GGA-PBEsol gives the (11-20) face of ordered Sr0.5Ca0.5Si2 [P-3m1, #164] (3.9 Å thin film) (remark: doubtful) a density of states N(E) averaged over approximately EF ± 0.2 eV of 0.331 states/eV per atom.
r²SCAN gives C substituting for N (site 2 of 4) in Y6ScGaN8 [R-3m, #166] (1 of 24 replaced) a lattice constant a of 3.398 Å, a unit-cell edge length c of 65.68 Å, an avg. dopant–NN distance (6 neighbors) of 2.471 Å and a relative change in volume per atom of 0.530 %.